crystal & symmetry & case & theory & remark & result & lab value \\
\hline
orthorhombic InS & Pnnm & - & AM05 & doubtful: the k-points may have missed a band edge, or a crossing of bands & calculated widest gap near the Fermi level 1.096 eV; calculated gap between filled and empty levels 1.096 eV & band gap = 2.07 eV (orthorhombic, 4.2 K) \\
zinc-blende InP & - & Li substituting for In, site fraction 1/16 & revTPSS & - & calculated widest gap near the Fermi level 0.879 eV; calculated gap between filled and empty levels 0.000 eV & undoped InP (zinc-blende, F-43m): band gap = 1.29 eV \\
AlSr$_{2}$GeAs & P$\bar{1}$ & - & B3LYP & - & calculated widest gap near the Fermi level 0.973 eV; calculated gap between filled and empty levels 0.973 eV & - \\
GdOCl & P4/nmm & Se substituting for Cl, 1 in 8 & HSE & - & calculated widest gap near the Fermi level 3.678 eV; calculated gap between filled and empty levels 1.421 eV; net spin moment of the cell 57 μB; largest spin moment on one atom 6.935 μB & - \\
In4S2Se3Te & - & sheet & PBEsol+D3 & - & calculated widest gap near the Fermi level 0.238 eV; calculated gap between filled and empty levels 0.238 eV & - \\
SrBaTe$_{2}$ & R3m & - & HSE & - & calculated widest gap near the Fermi level 2.514 eV; calculated gap between filled and empty levels 2.514 eV & - \\
CdMg$_{2}$TeO$_{6}$ & R3 & neutral Mg vacancy (site 2 of 2), 40 atoms per supercell & r²SCAN & - & calculated widest gap near the Fermi level 2.695 eV; calculated gap between filled and empty levels 0.000 eV & - \\
Zr$_{2}$BiNaO$_{6}$ & R3 & Sb substituting for Bi, site fraction 1/4 & r²SCAN+rVV10 & - & calculated widest gap near the Fermi level 3.388 eV; calculated gap between filled and empty levels 3.388 eV & - \\
KH & Fm$\bar{3}$m & Cs substituting for K, site fraction 1/16 & r²SCAN+D3(BJ) & - & calculated widest gap near the Fermi level 3.586 eV; calculated gap between filled and empty levels 3.586 eV & - \\
CuPN2 & I-42d & As substituting for N, 1 in 20 & WC & - & calculated widest gap near the Fermi level 1.340 eV; calculated gap between filled and empty levels 1.340 eV & - \\
zinc-blende HgSe & - & Pb substituting for Hg, site fraction 1/16 & r²SCAN & - & calculated widest gap near the Fermi level 0.282 eV; calculated gap between filled and empty levels 0.282 eV & undoped HgSe (F-43m): band gap = 0.0 eV (zero-gap material) \\
Zn$_{3}$Mg$_{2}$Se$_{3}$Te$_{2}$ & Cm & neutral Te-on-Se antisite defect (site 3 of 3), 30 atoms per supercell & DD-RSH-CAM & - & calculated widest gap near the Fermi level 2.844 eV; calculated gap between filled and empty levels 2.844 eV & - \\
RhNiF$_{6}$ & R$\bar{3}$ & neutral F vacancy, 32 atoms per supercell & HSE & doubtful & calculated widest gap near the Fermi level 1.366 eV & - \\
Zn7S3Se4 & R3m & P substituting for Se (site 2 of 4), 1 in 12 & HSE & doubtful: a missing or small moment may come from starting with too little spin, or none & calculated widest gap near the Fermi level 2.197 eV; net spin moment of the cell 0.000 μB; largest spin moment on one atom 0.000 μB & - \\
rock-salt PbSe & Fm$\bar{3}$m & Pt substituting for Pb, Pt doping level: 12.5% & HSE & - & calculated widest gap near the Fermi level 0.501 eV; calculated gap between filled and empty levels 0.501 eV & undoped PbSe (Fm-3m): band gap = 0.27 eV (approximate) \\
Ga6Al2P3As5 & Pm & neutral Al-on-P antisite (site 1 of 3), 32-atom cell & DD-r²SCANH & - & calculated widest gap near the Fermi level 0.783 eV; calculated gap between filled and empty levels 0.000 eV & - \\